Calculated properties

MgO4PdZn [Imma] / r2SCAN / εs 10.7